DFT results

Crystal, Symmetry, System, Method, Electron work function [eV]
Ag₂Cu₅ intermetallic, I4/mmm, "(100)-oriented surface, 4.1 Å thick layer", BLYP, 3.71